DFT results

Task: estimate the r2SCAN result for ZrRhAs (space group Pnma).
Answer: ΔE$_f$ -1.17 eV atom⁻¹

Task: estimate the r2SCAN+rVV10 result for Y$_4$Te$_3$Se (space group #166).
Answer: ΔE$_f$ -1.67 eV atom⁻¹